Computed values

Within rVV10, AsTe (I4/mmm) is found to have a density of states within about 0.2 eV of the Fermi level of 0.387 states/eV per atom and a mean Fermi velocity of 11.27 10⁵ m/s.
Within SCAN+rVV10, Pt6AuBi (Fm-3m) is found to have a density of states within about 0.2 eV of the Fermi level of 0.793 states/eV per atom.